Within PET-OMAD-S (machine-learned potential), BaPdCuGa (R3m) (-1.5% biaxial strain in the (0001) plane) is found to have a lowest q = 0 optical phonon frequency ν_opt (minus sign if imaginary) of 50.34 cm⁻¹.